19H-silicon carbide [#156] was studied in HSE06@PBE, where its theoretical VBM–CBM gap equals 2.9 eV. As measured, SiC (4H, P63mc) has a band gap of 3.26 eV (indirect).
SnGe2Si [#8] (R3m-type order, 25% pairs of dissimilar atoms) was studied in GFN1-xTB (tight binding), where its E_rel (reference: Cm ordering, 62% unlike pairs) equals 72.97 meV atom⁻¹.
Within GW (G0W0@PBE), indium phosphide (InP) is found to have a theoretical minimum direct band gap of 1.029 eV. When it is measured, the band gap is 1.35 eV (sphalerite, at Γ).
Within WC, BaAl4 [I4/mmm] is found to have a DOS near E_F (about ±0.2 eV) of 0.286 states/eV per atom.